{"formula": "Al2As2In3P3", "sg": "Cm", "case": "neutral indium vacancy defect (site 1 of 3), 30-atom cell, chemical potentials of the pure elements", "xc": "DFT (LDA)", "remark": "doubtful: it includes the strain energy of another functional's geometry", "formation energy [eV]": 4.07}